With PBEsol + transition-state theory with r2SCAN vibrations, we obtain for a Ti-site vacancy (V(Ti)) in orthorhombic TiSi (titanium monosilicide) [Pnma] (remark: the same calculation in r2SCAN missed its lab check on diffusion in compounds) a log₁₀ of the defect's own diffusivity parallel to a (cm²/s, not multiplied by defect concentration) at 300 °C of -31.5.
With RPBE + transition-state theory with r2SCAN vibrations, we obtain for the Al vacancy on Al/Ni-terminated CsCl-type NiAl(211) (ideal cut) (remark: the same calculation in r2SCAN missed its lab check on pure metals' adatoms; a lower path may exist) a log₁₀(D⊥ / cm² s⁻¹) of the defect at 300 °C, perpendicular to [011̄] of -15.9, a log10 of the surface diffusion coefficient for mass transport times layer thickness, δD_s in cm³/s, at 100 °C across [011̄] for the stoichiometric crystal of -39.1, a log10 of the surface diffusion coefficient for mass transport times layer thickness, δD_s in cm³/s, at 300 °C across [011̄] for the stoichiometric crystal of -28.6 and a log10 of the surface diffusion coefficient for mass transport times layer thickness, δD_s in cm³/s, at 400 °C across [011̄] for the stoichiometric crystal of -25.7.